DFT results

Y2SbSe (space group Pmmn); r2SCAN+rVV10; plasma energy ħω_p: 4.24 eV; r.m.s. Fermi speed: 7.16 ×10⁵ m/s; ρλ: 20.3 ×10⁻¹⁶ Ω m²; lowest plasma frequency ωp: 3.73 eV; max. plasma freq.: 4.68 eV; ρλ along the most favorable axis: 17.1 ×10⁻¹⁶ Ω m²
tetragonal Sr2Zn3In4Ga (space group P-4m2); DFT (r2SCAN); plasma energy ħω_p: 5.05 eV; r.m.s. Fermi speed: 8.56 ×10⁵ m/s; ρλ: 17.4 ×10⁻¹⁶ Ω m²; lowest plasma frequency ωp: 3.88 eV; max. plasma freq.: 5.54 eV; ρλ along the most favorable axis: 14.7 ×10⁻¹⁶ Ω m²
Sr5Ge7 (space group P-62m); DFT (r2SCAN); plasma energy ħω_p: 2.40 eV; r.m.s. Fermi speed: 4.42 ×10⁵ m/s; ρλ: 39.4 ×10⁻¹⁶ Ω m²; lowest plasma frequency ωp: 1.15 eV; max. plasma freq.: 3.82 eV; ρλ along the most favorable axis: 16.3 ×10⁻¹⁶ Ω m²
tetragonal Pt3AuZn8 (space group I4/mmm); DFT (r2SCAN); plasma energy ħω_p: 6.81 eV; r.m.s. Fermi speed: 10.3 ×10⁵ m/s; ρλ: 12.1 ×10⁻¹⁶ Ω m²; lowest plasma frequency ωp: 6.81 eV; max. plasma freq.: 6.82 eV; ρλ along the most favorable axis: 11.8 ×10⁻¹⁶ Ω m²
tetragonal CrPd6Te2 (space group I4mm); DFT (r2SCAN); plasma energy ħω_p: 2.24 eV; r.m.s. Fermi speed: 2.13 ×10⁵ m/s; ρλ: 22.8 ×10⁻¹⁶ Ω m²; lowest plasma frequency ωp: 1.65 eV; max. plasma freq.: 2.48 eV; ρλ along the most favorable axis: 18.7 ×10⁻¹⁶ Ω m²
Ca6Mg5Sn (space group Cmmm); DFT (r2SCAN); plasma energy ħω_p: 3.66 eV; r.m.s. Fermi speed: 5.01 ×10⁵ m/s; ρλ: 20.0 ×10⁻¹⁶ Ω m²; lowest plasma frequency ωp: 3.22 eV; max. plasma freq.: 3.99 eV; ρλ along the most favorable axis: 16.6 ×10⁻¹⁶ Ω m²
tetragonal MgZrPt2Bi2 (space group I-42d); DFT (r2SCAN); plasma energy ħω_p: 0.35 eV; r.m.s. Fermi speed: 2.38 ×10⁵ m/s; ρλ: 997 ×10⁻¹⁶ Ω m²; lowest plasma frequency ωp: 0.28 eV; max. plasma freq.: 0.38 eV; ρλ along the most favorable axis: 868 ×10⁻¹⁶ Ω m²
tetragonal LaMg4Zn2 (space group P4_2/mnm); DFT (r2SCAN); plasma energy ħω_p: 3.35 eV; r.m.s. Fermi speed: 4.48 ×10⁵ m/s; ρλ: 21.3 ×10⁻¹⁶ Ω m²; lowest plasma frequency ωp: 3.18 eV; max. plasma freq.: 3.67 eV; ρλ along the most favorable axis: 18.4 ×10⁻¹⁶ Ω m²
orthorhombic RhP2 (space group Pnnm); DFT (r2SCAN); plasma energy ħω_p: 3.67 eV; r.m.s. Fermi speed: 5.23 ×10⁵ m/s; ρλ: 19.6 ×10⁻¹⁶ Ω m²; lowest plasma frequency ωp: 3.12 eV; max. plasma freq.: 4.43 eV; ρλ along the most favorable axis: 13.3 ×10⁻¹⁶ Ω m²
monoclinic Pd2AuSn4 (space group C2/m); DFT (r2SCAN); plasma energy ħω_p: 5.94 eV; r.m.s. Fermi speed: 9.30 ×10⁵ m/s; ρλ: 13.5 ×10⁻¹⁶ Ω m²; lowest plasma frequency ωp: 4.61 eV; max. plasma freq.: 7.01 eV; ρλ along the most favorable axis: 10.2 ×10⁻¹⁶ Ω m²
monoclinic PtCuGa (space group C2/m); DFT (r2SCAN); plasma energy ħω_p: 6.28 eV; r.m.s. Fermi speed: 8.86 ×10⁵ m/s; ρλ: 11.6 ×10⁻¹⁶ Ω m²; lowest plasma frequency ωp: 5.64 eV; max. plasma freq.: 6.89 eV; ρλ along the most favorable axis: 10.4 ×10⁻¹⁶ Ω m²
monoclinic Ca2FePdO6 (space group C2/m); r2SCAN+U; plasma energy ħω_p: 1.33 eV; r.m.s. Fermi speed: 1.37 ×10⁵ m/s; ρλ: 43.7 ×10⁻¹⁶ Ω m²; lowest plasma frequency ωp: 1.17 eV; max. plasma freq.: 1.54 eV; ρλ along the most favorable axis: 35.0 ×10⁻¹⁶ Ω m²
CaAuIn6 (space group P4/mmm); DFT (r2SCAN); plasma energy ħω_p: 5.02 eV; r.m.s. Fermi speed: 9.20 ×10⁵ m/s; ρλ: 19.2 ×10⁻¹⁶ Ω m²; lowest plasma frequency ωp: 4.39 eV; max. plasma freq.: 5.31 eV; ρλ along the most favorable axis: 17.7 ×10⁻¹⁶ Ω m²
Ti5Mn4Ga (space group P4/mmm); DFT (r2SCAN); plasma energy ħω_p: 3.40 eV; r.m.s. Fermi speed: 3.03 ×10⁵ m/s; ρλ: 14.3 ×10⁻¹⁶ Ω m²; lowest plasma frequency ωp: 2.14 eV; max. plasma freq.: 3.87 eV; ρλ along the most favorable axis: 10.8 ×10⁻¹⁶ Ω m²
Au3Zn2 (space group Fdd2); DFT (r2SCAN); plasma energy ħω_p: 6.31 eV; r.m.s. Fermi speed: 10.7 ×10⁵ m/s; ρλ: 13.8 ×10⁻¹⁶ Ω m²; lowest plasma frequency ωp: 6.01 eV; max. plasma freq.: 6.62 eV; ρλ along the most favorable axis: 12.6 ×10⁻¹⁶ Ω m²
cubic ScW2 (space group Fd-3m); DFT (r2SCAN); plasma energy ħω_p: 5.25 eV; r.m.s. Fermi speed: 4.36 ×10⁵ m/s; ρλ: 8.33 ×10⁻¹⁶ Ω m²
orthorhombic La3Zn9Al2 (space group Immm); DFT (r2SCAN); plasma energy ħω_p: 3.33 eV; r.m.s. Fermi speed: 4.17 ×10⁵ m/s; ρλ: 20.9 ×10⁻¹⁶ Ω m²; lowest plasma frequency ωp: 2.47 eV; max. plasma freq.: 4.11 eV; ρλ along the most favorable axis: 14.3 ×10⁻¹⁶ Ω m²
orthorhombic Hf2Zn3Ga (space group Pmm2); DFT (r2SCAN); plasma energy ħω_p: 3.95 eV; r.m.s. Fermi speed: 5.02 ×10⁵ m/s; ρλ: 16.3 ×10⁻¹⁶ Ω m²; lowest plasma frequency ωp: 3.43 eV; max. plasma freq.: 4.76 eV; ρλ along the most favorable axis: 11.7 ×10⁻¹⁶ Ω m²
monoclinic Pt3In2Ga2 (space group C2/m); DFT (r2SCAN); plasma energy ħω_p: 6.18 eV; r.m.s. Fermi speed: 9.36 ×10⁵ m/s; ρλ: 12.7 ×10⁻¹⁶ Ω m²; lowest plasma frequency ωp: 4.29 eV; max. plasma freq.: 7.56 eV; ρλ along the most favorable axis: 8.49 ×10⁻¹⁶ Ω m²
tetragonal Sr2Au4ZnSi3 (space group P-4m2); DFT (r2SCAN); plasma energy ħω_p: 5.08 eV; r.m.s. Fermi speed: 7.02 ×10⁵ m/s; ρλ: 14.4 ×10⁻¹⁶ Ω m²; lowest plasma frequency ωp: 4.72 eV; max. plasma freq.: 5.25 eV; ρλ along the most favorable axis: 13.0 ×10⁻¹⁶ Ω m²
tetragonal Y5CS4 (space group I4/mmm); DFT (r2SCAN); plasma energy ħω_p: 4.38 eV; r.m.s. Fermi speed: 6.80 ×10⁵ m/s; ρλ: 18.2 ×10⁻¹⁶ Ω m²; lowest plasma frequency ωp: 2.90 eV; max. plasma freq.: 4.95 eV; ρλ along the most favorable axis: 14.5 ×10⁻¹⁶ Ω m²
ZnIn4Sn (space group P21/c); DFT (r2SCAN); plasma energy ħω_p: 5.23 eV; r.m.s. Fermi speed: 8.16 ×10⁵ m/s; ρλ: 15.6 ×10⁻¹⁶ Ω m²; lowest plasma frequency ωp: 4.78 eV; max. plasma freq.: 5.68 eV; ρλ along the most favorable axis: 13.5 ×10⁻¹⁶ Ω m²
orthorhombic Nb3MoGa (space group Imma); DFT (r2SCAN); plasma energy ħω_p: 2.70 eV; r.m.s. Fermi speed: 2.92 ×10⁵ m/s; ρλ: 22.5 ×10⁻¹⁶ Ω m²; lowest plasma frequency ωp: 2.33 eV; max. plasma freq.: 2.87 eV; ρλ along the most favorable axis: 20.2 ×10⁻¹⁶ Ω m²
cubic SrCaInAl (space group F-43m); DFT (r2SCAN); plasma energy ħω_p: 5.40 eV; r.m.s. Fermi speed: 8.15 ×10⁵ m/s; ρλ: 14.7 ×10⁻¹⁶ Ω m²
tetragonal SrRhIrGe2 (space group P4/nmm); DFT (r2SCAN); plasma energy ħω_p: 3.61 eV; r.m.s. Fermi speed: 4.49 ×10⁵ m/s; ρλ: 18.8 ×10⁻¹⁶ Ω m²; lowest plasma frequency ωp: 1.72 eV; max. plasma freq.: 4.25 eV; ρλ along the most favorable axis: 13.9 ×10⁻¹⁶ Ω m²
monoclinic Au2GaAl (space group P2_1/c); DFT (r2SCAN); plasma energy ħω_p: 5.03 eV; r.m.s. Fermi speed: 7.68 ×10⁵ m/s; ρλ: 15.9 ×10⁻¹⁶ Ω m²; lowest plasma frequency ωp: 4.48 eV; max. plasma freq.: 5.77 eV; ρλ along the most favorable axis: 12.8 ×10⁻¹⁶ Ω m²
orthorhombic Zr2GaGe3 (space group Amm2); DFT (r2SCAN); plasma energy ħω_p: 3.86 eV; r.m.s. Fermi speed: 6.38 ×10⁵ m/s; ρλ: 22.4 ×10⁻¹⁶ Ω m²; lowest plasma frequency ωp: 2.90 eV; max. plasma freq.: 4.96 eV; ρλ along the most favorable axis: 14.7 ×10⁻¹⁶ Ω m²
Cu4AuGa2 (space group Immm); DFT (r2SCAN); plasma energy ħω_p: 7.64 eV; r.m.s. Fermi speed: 10.2 ×10⁵ m/s; ρλ: 8.86 ×10⁻¹⁶ Ω m²; lowest plasma frequency ωp: 6.70 eV; max. plasma freq.: 8.29 eV; ρλ along the most favorable axis: 7.95 ×10⁻¹⁶ Ω m²
cubic Nb6InSn (space group Pm-3); DFT (r2SCAN); plasma energy ħω_p: 3.65 eV; r.m.s. Fermi speed: 2.48 ×10⁵ m/s; ρλ: 10.1 ×10⁻¹⁶ Ω m²; transport spin polarization Pt: -11 %
orthorhombic Hf2Pd8P (space group Immm); DFT (r2SCAN); plasma energy ħω_p: 3.12 eV; r.m.s. Fermi speed: 4.89 ×10⁵ m/s; ρλ: 27.2 ×10⁻¹⁶ Ω m²; lowest plasma frequency ωp: 1.93 eV; max. plasma freq.: 4.23 eV; ρλ along the most favorable axis: 16.1 ×10⁻¹⁶ Ω m²
orthorhombic Y6Au2Al (space group Immm); DFT (r2SCAN); plasma energy ħω_p: 1.64 eV; r.m.s. Fermi speed: 1.71 ×10⁵ m/s; ρλ: 33.7 ×10⁻¹⁶ Ω m²; lowest plasma frequency ωp: 1.61 eV; max. plasma freq.: 1.68 eV; ρλ along the most favorable axis: 32.7 ×10⁻¹⁶ Ω m²
hexagonal BaAg2 (space group P6/mmm); DFT (r2SCAN); plasma energy ħω_p: 4.07 eV; r.m.s. Fermi speed: 7.54 ×10⁵ m/s; ρλ: 22.9 ×10⁻¹⁶ Ω m²; lowest plasma frequency ωp: 3.26 eV; max. plasma freq.: 4.42 eV; ρλ along the most favorable axis: 19.7 ×10⁻¹⁶ Ω m²